Calculated properties

* C14H10N2O4S in No. 2: r2SCAN+rVV10 shifted to the HSE06 gap lowest photon energy with direct absorption coefficient α_dir ≥ 1 μm⁻¹ 3.05 eV, calculated excess of the optical onset over the energy gap 0.01 eV, lowest photon energy with direct absorption coefficient α_dir ≥ 10 μm⁻¹ 3.13 eV, α at 589 nm (direct transitions only) 0.00 per μm, ideal solar cell efficiency η (thickness L = 0.5 μm, direct absorption) 4.0 %
* FeMgTlCl5 in No. 15: r2SCAN+U+rVV10 shifted to the HSE06 gap lowest photon energy with direct absorption coefficient α_dir ≥ 1 μm⁻¹ 4.04 eV, calculated excess of the optical onset over the energy gap 0.39 eV, lowest photon energy with direct absorption coefficient α_dir ≥ 10 μm⁻¹ 5.69 eV, α at 589 nm (direct transitions only) 0.00 per μm, ideal solar cell efficiency η (thickness L = 0.5 μm, direct absorption) 0.1 %
* NiSm2BaO5 in No. 71: r2SCAN+U shifted to the HSE06 gap (remark: 4f levels left out) lowest photon energy with direct absorption coefficient α_dir ≥ 1 μm⁻¹ 4.49 eV, calculated excess of the optical onset over the energy gap 0.92 eV, lowest photon energy with direct absorption coefficient α_dir ≥ 10 μm⁻¹ 5.04 eV, α at 589 nm (direct transitions only) 0.00 per μm, ideal solar cell efficiency η (thickness L = 0.5 μm, direct absorption) 0.0 %
* CaSn2Br6 in C2/m: r2SCAN+rVV10 shifted to the HSE06 gap lowest photon energy with direct absorption coefficient α_dir ≥ 1 μm⁻¹ 3.23 eV, calculated excess of the optical onset over the energy gap 0.04 eV, lowest photon energy with direct absorption coefficient α_dir ≥ 10 μm⁻¹ 4.01 eV, α at 589 nm (direct transitions only) 0.00 per μm, ideal solar cell efficiency η (thickness L = 0.5 μm, direct absorption) 2.6 %